First-principles data

IrCo4Ni3 in P3m1, (11-20) face, 6.3 Å film; HSE12s (remark: doubtful); vacuum work function 4.1 eV
HfRu2Ge in Fm-3m; r2SCAN+SOC; calculated electronic band gap 0.0 eV
BaPbZr2O6 in Cm, neutral H at an interstitial site (H_i), 30-atom cell; optB88-vdW; calculated maximum bandgap in the neighbourhood of the Fermi energy 2.379 eV; calculated energy of the lowest unoccupied state relative to the highest occupied state 0.000 eV
NbTi3O8 in Pmm2, neutral Nb-on-Ti antisite (site 3 of 3), 24-atom cell, from the pure elements; MACE-MPA-0 (machine-learned potential); defect formation enthalpy ΔHf 2.6 eV
Ruddlesden-Popper Ba2ZrO4 in I4/mmm, (100) face, 6.3 Å film; DFT-PBEsol; γ_surf 1.0 J/m2
Rh5Al, (101)-oriented film, about 11 Å thick ({331} on the underlying cubic axes); DFT (r2SCAN); density of states within about 0.2 eV of the Fermi energy 1.164 states/eV per atom
C40 CrSi2, substitutional Co impurity at the Si site (CoSi), 1 in 18; DFT (LDA) (remark: doubtful: the moment doesn't fit the electron count, so bands are partly filled on this k-mesh); M_tot per cell 2.805 μB; maximum atom-resolved spin moment 0.740 μB
SrCuTeO6 in P312, neutral H at an interstitial site (H_i), 27-atom cell; PBEsol+DMFT; largest long-lived d-shell local moment in the paramagnetic state 0.928 μB; maximum equal-time d-shell moment 1.154 μB
SiN2 in Pa-3, Cd substituting for Si, 1 in 16; DFT-PBEsol; ΔE_sub 8.1 eV
B4P2AsSb in R3m; DFT (r2SCAN); calculated maximum bandgap in the neighbourhood of the Fermi energy 0.487 eV; calculated energy of the lowest unoccupied state relative to the highest occupied state 0.487 eV
Mg2Pt3Ga2 in R-3m, substitutional Al impurity at the Ga site (AlGa), 1 in 14; DFT (r2SCAN); length of lattice vector a 4.323 Å; length of lattice vector c 21.26 Å; average of the 10 shortest interatomic distances from the doping site 2.739 Å; volume change per atom -0.023 %
rhombohedral BaTiO3, substitutional Sr impurity at the Ba site (SrBa), 1 in 7; PBEsol0; calculated maximum bandgap in the neighbourhood of the Fermi energy 4.567 eV; calculated energy of the lowest unoccupied state relative to the highest occupied state 4.567 eV [measured: undoped BaTiO3 (tetragonal, P4mm): band gap = 3.3 eV]